DFT results

tetragonal ScNi2P2 [I4/mmm] was studied in r2SCAN meta-GGA, where its ε′(633 nm) equals 2.6 and its imaginary dielectric function ε2(633 nm) equals 17. Within r2SCAN meta-GGA, YSc3Al4 [Pmma] is found to have an ε′(633 nm) of 0.63 and an imaginary dielectric function ε2(633 nm) of 23. rhombohedral BaRhInSn [R3m] was studied in r2SCAN meta-GGA, where its ε′(633 nm) equals -3.1 and its imaginary dielectric function ε2(633 nm) equals 12. Within r2SCAN meta-GGA, tetragonal Pd6CuSn [P4/mmm] is found to have an ε′(633 nm) of -7.4 and an imaginary dielectric function ε2(633 nm) of 21. rhombohedral BaSc2Pd9 [R-3m] was studied in r2SCAN meta-GGA, where its ε′(633 nm) equals -5.2 and its imaginary dielectric function ε2(633 nm) equals 22. Within r2SCAN meta-GGA, tetragonal SrYRu2Si2 [P4mm] is found to have an ε′(633 nm) of 4.5 and an imaginary dielectric function ε2(633 nm) of 13. Within r2SCAN meta-GGA, Ni8Al2P [Immm] is found to have an ε′(633 nm) of -6.8 and an imaginary dielectric function ε2(633 nm) of 17. hexagonal ZrCuAuAl [P-6m2] was studied in r2SCAN meta-GGA, where its ε′(633 nm) equals 9.7 and its imaginary dielectric function ε2(633 nm) equals 20.